First-principles data

* amorphous multicomponent oxide with In, Ga and Zn cations in a mole ratio of 1:4:1, O atom (bonded to 2 Ga and 1 Zn; to 3 Ga and 1 Zn without the defect; 2.70 Å from the defect) at an O vacancy (charge +2; the missing O was bonded to 2 Ga and 1 Zn; nearest metals Zn at 2.0 Å, Ga at 2.4 Å, Ga at 3.0 Å, Zn at 3.5 Å and In at 3.6 Å): r2SCAN meta-GGA (remark: not checked against measurements; a learned potential made the glass; without the cell's charged background, about 0.2 eV higher per unit of positive charge; with the core hole its sign may differ) initial-state chemical shift of the O 1s binding energy from its mean in the defect-free film -0.34 eV, initial-state O 1s core-level binding energy shift relative to the same atom in the defect-free structure -0.21 eV
* amorphous Ga-Zn oxide (Ga:Zn = 1:5), O atom (bonded to 1 Ga and 3 Zn; 2.94 Å from the defect) at an O vacancy holding two H (charge +2; as one H on metal and a hydroxyl; the missing O was bonded to 4 Zn; nearest metals Zn at 1.9 Å, Zn at 2.0 Å, Zn at 2.4 Å, Zn at 2.7 Å and Zn at 3.5 Å): r2SCAN meta-GGA (remark: not checked against measurements; a learned potential made the glass; without the cell's charged background, about 0.2 eV higher per unit of positive charge; with the core hole its sign may differ) initial-state chemical shift of the O 1s binding energy from its mean in the defect-free film 0.42 eV, initial-state O 1s core-level binding energy shift relative to the same atom in the defect-free structure 0.02 eV
* amorphous Ga-Zn mixed oxide with a molar Ga-to-Zn ratio of 2:1, O atom (bonded to 2 Ga and 1 Zn; 2.57 Å from the defect) at an O vacancy (charge 0; the missing O was bonded to 2 Ga and 2 Zn; nearest metals Zn at 2.1 Å, Ga at 2.2 Å, Ga at 2.2 Å, Zn at 2.3 Å and Ga at 3.5 Å): r2SCAN meta-GGA (remark: not checked against measurements; a learned potential made the glass; with the core hole its sign may differ) initial-state chemical shift of the O 1s binding energy from its mean in the defect-free film 0.41 eV, initial-state O 1s core-level binding energy shift relative to the same atom in the defect-free structure 0.16 eV
* amorphous In-Ga oxide (In:Ga = 1:5), O atom (of a hydroxyl; neighbours Ga at 1.84 Å (which has 4 O), Ga at 1.89 Å (5 O); H at 1.027 Å; 1.03 Å from the defect) at interstitial H (charge +1; as a hydroxyl; nearest metals Ga at 2.3 Å, Ga at 2.5 Å, In at 2.8 Å, Ga at 2.8 Å and In at 3.3 Å): r2SCAN meta-GGA (remark: not checked against measurements; a learned potential made the glass; includes a lasting rearrangement of the glass; without the cell's charged background, about 0.2 eV higher per unit of positive charge; with the core hole its sign may differ) initial-state chemical shift of the O 1s binding energy from its mean in the defect-free film 0.44 eV, initial-state O 1s core-level binding energy shift relative to the same atom in the defect-free structure -0.14 eV
* amorphous In-Ga-Zn oxide (In:Ga:Zn = 2:1:3), O atom (bonded to 2 In and 1 Ga; 3.54 Å from the defect) at interstitial H (charge +1; as a hydroxyl; nearest metals Zn at 2.4 Å, In at 2.5 Å, Zn at 2.7 Å, In at 2.7 Å and Ga at 3.0 Å): r2SCAN meta-GGA (remark: not checked against measurements; a learned potential made the glass; includes a lasting rearrangement of the glass; without the cell's charged background, about 0.2 eV higher per unit of positive charge; with the core hole its sign may differ) initial-state chemical shift of the O 1s binding energy from its mean in the defect-free film -0.18 eV, initial-state O 1s core-level binding energy shift relative to the same atom in the defect-free structure 0.09 eV
* amorphous multicomponent oxide with In, Ga and Zn cations in a mole ratio of 2:1:2, O atom (bonded to 2 In and 1 Zn; 2.97 Å from the defect) at an O vacancy holding one H (charge +1; as H on metal; the missing O was bonded to 2 In and 1 Zn; nearest metals In at 2.0 Å, Zn at 2.1 Å, In at 2.1 Å, Zn at 2.9 Å and Ga at 3.6 Å): r2SCAN meta-GGA (remark: not checked against measurements; a learned potential made the glass; without the cell's charged background, about 0.2 eV higher per unit of positive charge; with the core hole its sign may differ) initial-state chemical shift of the O 1s binding energy from its mean in the defect-free film -0.36 eV, initial-state O 1s core-level binding energy shift relative to the same atom in the defect-free structure 0.35 eV
* melt-quenched amorphous InGaZnO4 (quench rate 3 K/ps), O atom (bonded to 2 In, 1 Ga and 1 Zn; 3.45 Å from the defect) at an O vacancy (charge +2; the missing O was bonded to 2 In and 1 Ga; nearest metals In at 2.0 Å, Ga at 2.1 Å, Ga at 2.5 Å, In at 2.7 Å and Ga at 3.3 Å): r2SCAN meta-GGA (remark: not checked against measurements; a learned potential made the glass; without the cell's charged background, about 0.2 eV higher per unit of positive charge; with the core hole its sign may differ) initial-state chemical shift of the O 1s binding energy from its mean in the defect-free film 0.12 eV, initial-state O 1s core-level binding energy shift relative to the same atom in the defect-free structure 0.26 eV
* amorphous multicomponent oxide with In, Ga and Zn cations in a mole ratio of 1:3:6, O atom (bonded to 2 Ga and 2 Zn; 3.20 Å from the defect) at an O vacancy holding two H (charge 0; as two H on metals; the missing O was bonded to 4 Zn; nearest metals Zn at 1.8 Å, Zn at 2.1 Å, Zn at 2.4 Å, Zn at 2.8 Å and Ga at 3.4 Å): r2SCAN meta-GGA (remark: not checked against measurements; a learned potential made the glass; with the core hole its sign may differ) initial-state chemical shift of the O 1s binding energy from its mean in the defect-free film 0.65 eV, initial-state O 1s core-level binding energy shift relative to the same atom in the defect-free structure 0.29 eV
* amorphous In-Ga oxide (In:Ga = 1:1), O atom (bonded to 2 In and 2 Ga; 2.67 Å from the defect) at an O vacancy holding two H (charge 0; as two H on metals; the missing O was bonded to 3 Ga; nearest metals Ga at 1.6 Å, Ga at 2.1 Å, Ga at 2.4 Å, In at 3.3 Å and Ga at 3.4 Å): r2SCAN meta-GGA (remark: not checked against measurements; a learned potential made the glass; includes a lasting rearrangement of the glass; with the core hole its sign may differ) initial-state chemical shift of the O 1s binding energy from its mean in the defect-free film 0.38 eV, initial-state O 1s core-level binding energy shift relative to the same atom in the defect-free structure 0.19 eV
* amorphous Ga-Zn mixed oxide with a molar Ga-to-Zn ratio of 1:2, O atom (bonded to 1 Ga and 2 Zn; 3.82 Å from the defect) at an O vacancy (charge +2; the missing O was bonded to 1 Ga and 3 Zn; nearest metals Zn at 2.3 Å, Zn at 2.4 Å, Zn at 2.7 Å, Ga at 3.0 Å and Ga at 3.5 Å): r2SCAN meta-GGA (remark: not checked against measurements; a learned potential made the glass; without the cell's charged background, about 0.2 eV higher per unit of positive charge; with the core hole its sign may differ) initial-state chemical shift of the O 1s binding energy from its mean in the defect-free film -0.08 eV, initial-state O 1s core-level binding energy shift relative to the same atom in the defect-free structure -0.04 eV
* amorphous multicomponent oxide with In, Ga and Zn cations in a mole ratio of 1:1:2, O atom (neighbours Ga at 1.87 Å (which has 4 O), Zn at 2.00 Å (4 O), In at 2.04 Å (4 O); 2.48 Å from the defect) at an O vacancy (charge +2; the missing O was bonded to 1 In, 1 Ga and 1 Zn; nearest metals In at 2.2 Å, Ga at 2.3 Å, Zn at 2.4 Å, Zn at 3.2 Å and Zn at 3.3 Å): r2SCAN meta-GGA (remark: not checked against measurements; a learned potential made the glass; without the cell's charged background, about 0.2 eV higher per unit of positive charge; with the core hole its sign may differ) initial-state chemical shift of the O 1s binding energy from its mean in the defect-free film 0.42 eV, initial-state O 1s core-level binding energy shift relative to the same atom in the defect-free structure 0.75 eV
* amorphous In-Zn mixed oxide with a molar In-to-Zn ratio of 1:1, O atom (bonded to 1 In and 3 Zn; 2.86 Å from the defect) at an O vacancy (charge +2; the missing O was bonded to 4 In; nearest metals In at 2.6 Å, In at 2.7 Å, In at 2.7 Å, In at 2.8 Å and Zn at 3.4 Å): r2SCAN meta-GGA (remark: not checked against measurements; a learned potential made the glass; includes a lasting rearrangement of the glass; without the cell's charged background, about 0.2 eV higher per unit of positive charge; with the core hole its sign may differ) initial-state chemical shift of the O 1s binding energy from its mean in the defect-free film -0.20 eV, initial-state O 1s core-level binding energy shift relative to the same atom in the defect-free structure 0.10 eV
* Ga2O3 with an amorphous structure, O atom (bonded to 3 Ga; 3.82 Å from the defect) at an O vacancy (charge +2; the missing O was bonded to 3 Ga; nearest metals Ga at 2.4 Å, Ga at 2.7 Å, Ga at 2.8 Å, Ga at 3.0 Å and Ga at 3.0 Å): r2SCAN meta-GGA (remark: not checked against measurements; a learned potential made the glass; without the cell's charged background, about 0.2 eV higher per unit of positive charge; with the core hole its sign may differ) initial-state chemical shift of the O 1s binding energy from its mean in the defect-free film 0.89 eV, initial-state O 1s core-level binding energy shift relative to the same atom in the defect-free structure 0.13 eV
* amorphous multicomponent oxide with In, Ga and Zn cations in a mole ratio of 3:1:2, O atom (bonded to 4 In; 2.58 Å from the defect) at interstitial H (charge +1; as a hydroxyl; nearest metals In at 2.5 Å, Ga at 2.5 Å, In at 2.6 Å, In at 2.7 Å and Zn at 2.8 Å): r2SCAN meta-GGA (remark: not checked against measurements; a learned potential made the glass; without the cell's charged background, about 0.2 eV higher per unit of positive charge; with the core hole its sign may differ) initial-state chemical shift of the O 1s binding energy from its mean in the defect-free film -0.09 eV, initial-state O 1s core-level binding energy shift relative to the same atom in the defect-free structure -0.06 eV
* amorphous In-Zn mixed oxide with a molar In-to-Zn ratio of 5:1, O atom (bonded to 3 In; 3.85 Å from the defect) at interstitial H (charge +1; as a hydroxyl; nearest metals Zn at 2.5 Å, In at 2.6 Å, In at 2.7 Å, In at 2.9 Å and In at 3.1 Å): r2SCAN meta-GGA (remark: not checked against measurements; a learned potential made the glass; without the cell's charged background, about 0.2 eV higher per unit of positive charge; with the core hole its sign may differ) initial-state chemical shift of the O 1s binding energy from its mean in the defect-free film -0.28 eV, initial-state O 1s core-level binding energy shift relative to the same atom in the defect-free structure 0.15 eV
* amorphous In-Zn mixed oxide with a molar In-to-Zn ratio of 1:5, O atom (bonded to 1 In and 3 Zn; 3.96 Å from the defect) at interstitial H (charge +1; as a hydroxyl; nearest metals Zn at 2.4 Å, Zn at 2.4 Å, Zn at 2.6 Å, Zn at 2.6 Å and In at 2.7 Å): r2SCAN meta-GGA (remark: not checked against measurements; a learned potential made the glass; without the cell's charged background, about 0.2 eV higher per unit of positive charge; with the core hole its sign may differ) initial-state chemical shift of the O 1s binding energy from its mean in the defect-free film 0.28 eV, initial-state O 1s core-level binding energy shift relative to the same atom in the defect-free structure 0.19 eV